{"formula": "Pnnm FeP2 (010)/P-3m1 MgO2H2 (0001)", "xc": "r²SCAN+rVV10", "work of interfacial separation [J m⁻²]": 0.27, "shortest interatomic distance across the interface [Å]": 2.40, "interfacial dipole energy [eV]": 0.66}